Computed values

When the reaction O-H* + Mn(EtCp)2 → O-Mn(EtCp)* + EtCpH (Mn(EtCp)2 = bis(ethylcyclopentadienyl)manganese) on amorphous SiO2 with 4.1 OH per nm² (1.45 nm² cell) is calculated with optB88-vdW//r²SCAN+rVV10 (remark: not checked against measurements; one patch of a glass that a learned potential made; the gas's spin state is unsure; the slab has a lower form), the E(adsorbed products) − E(separated reactants) is -2.12 eV, the E(separated products) − E(separated reactants) is -0.57 eV and the ΔE_rxn (separated reactants → separated products, surface annealed) is -0.83 eV. We ran transition-state theory on ωB97M-V//r²SCAN+rVV10 on the reaction C4H7O2* + H2O → nPrCOOH + OH* at a full inhibitor layer of butanoic acid (bound by nPrCOOH + OH* → C4H7O2* + H2O; 5.0 per nm²) on amorphous HfO2 with 6.7 OH/nm² (1.19 nm² cell, gas at 10 Pa) (remark: r2SCAN+rVV10 missed its lab check on layers' densities and losses; an upper limit; one patch of a glass that a learned potential made; the adsorbed product is no minimum; the loss may only thin the layer; the products lie above the transition state; the saddle covers only an earlier part of the step; the saddle may be that of another motion; the top comes before the co-reactant splits; with estimated vibrations) and found that its log₁₀ of the net reaction rate per surface site (s⁻¹) at 150 °C, side reactions ignored is -8.7, its log₁₀ of the net reaction rate per surface site (s⁻¹) at 250 °C, side reactions ignored is -5.7, its log₁₀ of the net reaction rate per surface site (s⁻¹) at 350 °C, side reactions ignored is -3.7 and its log₁₀ of the net reaction rate per surface site (s⁻¹) at 450 °C, side reactions ignored is -2.3. We ran transition-state theory on r²SCAN+rVV10 on the reaction Ru(EtCp)2 → C14H17Ru* + H* (by C-H scission, on the surface's metal atoms; Ru(EtCp)2 = bis(ethylcyclopentadienyl)ruthenium) at a full inhibitor layer of butanoic acid (bound by nPrCOOH → C4H7O2* + ½ H2; 5.6 per nm²) on clean TiN(100) surface (1.78 nm² cell, gas at 10 Pa) (remark: not checked against measurements; from a constrained structure, not a true saddle; the final products' energy is unknown; with estimated vibrations) and found that its log₁₀ of the net reaction rate per surface site (s⁻¹) at 150 °C, side reactions ignored is -48.9, its log₁₀ of the net reaction rate per surface site (s⁻¹) at 250 °C, side reactions ignored is -39.7 and its log₁₀ of the net reaction rate per surface site (s⁻¹) at 350 °C, side reactions ignored is -33.5. We ran r²SCAN+rVV10 on the reaction HfCp2Me2 → C12H15Hf* + H* (by C-H scission; HfCp2Me2 = bis(cyclopentadienyl)dimethylhafnium) at a full inhibitor layer of butanal (bound by butanal → C4H7O* + ½ H2; 3.8 per nm²) on clean Ru(0001) surface (1.57 nm² cell) (remark: the inhibitors move aside, over an unknown barrier) and found that its reacting C–H bond distance at the saddle point is 1.57 Å, its reacting H–Ru bond distance at the saddle point is 1.66 Å and its reacting C–Ru bond distance at the saddle point is 2.10 Å. We ran rev-vdW-DF2//r²SCAN+rVV10 on the reaction [C4H9S]* + Ru(PhEt)(Et-chd) → [C4H9S]Ru(PhEt)* + Et-chd (Ru(PhEt)(Et-chd) = (1-ethyl-1,4-cyclohexadiene)(ethylbenzene)ruthenium) at a full inhibitor layer of butanethiol (bound by BuSH → C4H9S* + ½ H2; 6.1 per nm²), less one molecule per cell, on clean Cu(111) surface (1.48 nm² cell) (remark: not checked against measurements; from a constrained structure, not a true saddle; its electronic state is in doubt) and found that its ETS relative to the separated reactants is 3.63 eV and its Ea from the adsorbed state is 4.23 eV.